When a (100) film of CsHSe (about 10 Å thick (on the ordered crystal's own axes)) is calculated with r2SCAN, the ionization energy is 4.2 eV.